Calculated properties

Within HSE, a (112̄0)-oriented surface of La1 S1 Se1 Y1 in R3m, no. 160 (d_slab = 16.1 Å) is found to have a DOS within ~0.2 eV of E_F of 0.469 states/eV per atom.
Within HSE, the (110) surface of Ta2Ni3 in P4/nmm (6.6 Å film) is found to have a DOS within ~0.2 eV of E_F of 0.453 states/eV per atom.
A (101) slab of Pd1 Ti2 (roughly 12 Å in thickness, outermost Ti sites occupied by Bi) was studied in HISS, where its DOS within ~0.2 eV of E_F equals 0.526 states/eV per atom.
Within TASK, the (001) surface of SrGa2Al in Pnma (17.2 Å film) is found to have a DOS within ~0.2 eV of E_F of 0.228 states/eV per atom.
The (100) surface of Sc5Bi in Cmmm (4.5 Å film) was studied in GAM, where its DOS within ~0.2 eV of E_F equals 2.290 states/eV per atom.
Heusler HfPd₂Sn was studied in optB86b-vdW, where its DOS within ~0.2 eV of E_F equals 0.408 states/eV per atom and its Fermi-surface average of v_F equals 5.301 10⁵ m/s.
A (0001)-oriented surface of Ag6 Al1 in R3̄, no. 148 (d_slab = 4.7 Å) was studied in GGA-PBEsol (remark: doubtful), where its DOS within ~0.2 eV of E_F equals 0.340 states/eV per atom.
A (001)-oriented surface of Co2 Fe3 in I4/mmm, no. 139 (d_slab = 7.0 Å) was studied in BEEF-vdW, where its DOS within ~0.2 eV of E_F equals 1.313 states/eV per atom, its spin polarization P close to the Fermi level equals -74.97 % and its largest on-site spin moment equals 2.928 μ_B.
Within WC, a (100) slab of Al2 Au1 La1 Pt1 (film thickness ~9 Å, plane indexed on the ordered lattice) is found to have a DOS within ~0.2 eV of E_F of 0.621 states/eV per atom.
Within LDA, a (010)-oriented surface of Ti1 W1 in Cmme, no. 67 (d_slab = 9.1 Å) is found to have a DOS within ~0.2 eV of E_F of 1.466 states/eV per atom.
A (100) film of MnCo4Ni4 (about 11 Å thick (on the ordered crystal's own axes), with Pt for the outermost Ni) was studied in GGA-PBEsol, where its DOS within ~0.2 eV of E_F equals 1.246 states/eV per atom, its spin polarization P close to the Fermi level equals -42.78 % and its largest on-site spin moment equals 3.150 μ_B.
A (100)-oriented surface of Co4 Fe1 Ni8 in C2/m, no. 12 (d_slab = 11.7 Å) was studied in AM05, where its DOS within ~0.2 eV of E_F equals 1.263 states/eV per atom, its spin polarization P close to the Fermi level equals -76.38 % and its largest on-site spin moment equals 2.625 μ_B.
A (112̄0)-oriented surface of Ag1 Ba2 Cu1 in R3m, no. 160 (d_slab = 9.2 Å) was studied in SG4, where its DOS within ~0.2 eV of E_F equals 0.732 states/eV per atom.
A (110)-oriented surface of Ga1 Mg4 Sn5 in P4/mmm, no. 123 (d_slab = 9.4 Å) was studied in HISS (remark: doubtful), where its DOS within ~0.2 eV of E_F equals 0.287 states/eV per atom.
Within r2SCAN+rVV10, a (100)-oriented surface of Al1 Y2 Zn2 in P4/mbm, no. 127 (d_slab = 13.8 Å) is found to have a DOS within ~0.2 eV of E_F of 0.850 states/eV per atom.
The (11-20) surface of Ta2BP in P63/mmc (8.3 Å film) was studied in r²SCAN, where its DOS within ~0.2 eV of E_F equals 0.500 states/eV per atom.
A (101̄0)-oriented surface of Co1 Pt1 in P3̄m1, no. 164 (d_slab = 6.9 Å) was studied in HSE (remark: doubtful: the cells may differ in a second way, such as a distortion that only some of them made, so their differences needn't come from the stated change), where its DOS within ~0.2 eV of E_F equals 0.392 states/eV per atom, its spin polarization P close to the Fermi level equals -38.20 % and its largest on-site spin moment equals 2.258 μ_B.
A (010)-oriented surface of Ga1 Ni4 Ta1 in C2/m, no. 12 (d_slab = 11.7 Å) was studied in r2SCAN+rVV10, where its DOS within ~0.2 eV of E_F equals 0.658 states/eV per atom.
Within r²SCAN, the (100) surface of LaRhSn2 in Cmcm (11.3 Å film) is found to have a DOS within ~0.2 eV of E_F of 0.650 states/eV per atom.
A (112̄0)-oriented surface of Mn1 Ni1 Sn1 in P6₃/mmc, no. 194 (d_slab = 6.5 Å) was studied in r2SCAN+rVV10, where its DOS within ~0.2 eV of E_F equals 0.562 states/eV per atom, its spin polarization P close to the Fermi level equals -27.10 % and its largest on-site spin moment equals 4.176 μ_B.
A (110)-oriented surface of Mn2 Ta3 W1 in P4/mmm, no. 123 (d_slab = 8.7 Å) was studied in r2SCAN+rVV10, where its DOS within ~0.2 eV of E_F equals 0.761 states/eV per atom.
A (010)-oriented surface of Al7 Co2 Fe2 in C2/m, no. 12 (d_slab = 3.7 Å) was studied in HSE03, where its DOS within ~0.2 eV of E_F equals 0.382 states/eV per atom, its spin polarization P close to the Fermi level equals 8.16 % and its largest on-site spin moment equals 2.637 μ_B.
Within HSE, a (100)-oriented surface of Co3 Ga2 Ge2 in Immm, no. 71 (d_slab = 9.7 Å) is found to have a DOS within ~0.2 eV of E_F of 0.433 states/eV per atom.
A (101)-oriented surface of Al1 Ta5 W4 in P4/mmm, no. 123 (d_slab = 9.6 Å) was studied in r2SCAN+SOC, where its DOS within ~0.2 eV of E_F equals 0.676 states/eV per atom.
Within r2SCAN+rVV10, a (112̄0)-oriented surface of Au1 Cu2 La1 in R3m, no. 160 (d_slab = 6.4 Å) is found to have a DOS within ~0.2 eV of E_F of 0.447 states/eV per atom.
Within GGA-PBEsol, a (110)-oriented surface of Co2 Cu1 Nb1 in Fm3̄m, no. 225 (d_slab = 8.2 Å) is found to have a DOS within ~0.2 eV of E_F of 0.791 states/eV per atom.
A (101̄0)-oriented surface of Lu1 Pt1 Sn1 in P6̄2m, no. 189 (d_slab = 19.1 Å) was studied in HISS, where its DOS within ~0.2 eV of E_F equals 0.358 states/eV per atom.
Within WC, a (010)-oriented surface of O4 V1 W1 in Pbcn, no. 60 (d_slab = 11.0 Å) (remark: not the ground state) is found to have a DOS within ~0.2 eV of E_F of 0.541 states/eV per atom, a spin polarization P close to the Fermi level of 25.29 % and a largest on-site spin moment of 2.396 μ_B.
A free-standing 2D crystal of S3 Se1 Sn1 Ti1 in Cm, no. 8 (1 layer thick) was studied in rVV10, where its DOS within ~0.2 eV of E_F equals 0.210 states/eV per atom.
A (100)-oriented surface of P3 W2 in C2/m, no. 12 (d_slab = 10.4 Å) was studied in r²SCAN, where its DOS within ~0.2 eV of E_F equals 0.403 states/eV per atom.
Within r2SCAN+SOC, a (101)-oriented surface of Ag1 Ti2 Zr3 in P4/mmm, no. 123 (d_slab = 11.9 Å) is found to have a DOS within ~0.2 eV of E_F of 1.015 states/eV per atom.
A (010)-oriented surface of Ba3 Ge2 In2 in Immm, no. 71 (d_slab = 10.1 Å) was studied in r2SCAN+SOC, where its DOS within ~0.2 eV of E_F equals 0.623 states/eV per atom.